formula & space group & system & expt. & method & remark & result \\
\hline
K2CoNiF6 & P4/mmm & +1% biaxial strain in the (001) plane & - & GGA-PBEsol & doubtful: the cells may be in different spin or electronic states, so their differences needn't come from the stated change & lattice constant c 7.909 Å; mass per unit volume 3.999 g/cm^3; mean nearest-neighbor separation 2.150 Å; shortest Co–neighbor distance in the first coordination shell 2.003 Å; longest center-to-vertex distance in the Co coordination polyhedron 2.017 Å; strain perpendicular to the (001) plane -1.903 % \\
Be$_{12}$Ti & #139 & (100) biaxial strain, ε = +1.5% & unstrained Be12Ti (D2b, I4/mmm): a = 7.35, c = 4.19 Å (alternative cell to larger D2a cell); unstrained Be12Ti (I4/mmm): density 2.26 g/cm³ (X-ray density) & GGA-PBE & - & lattice constant c 4.228 Å; mass per unit volume 2.259 g/cm^3; mean nearest-neighbor separation 2.182 Å; shortest Ti–neighbor distance in the first coordination shell 2.557 Å; longest center-to-vertex distance in the Ti coordination polyhedron 2.811 Å; strain perpendicular to the (100) plane -0.170 % \\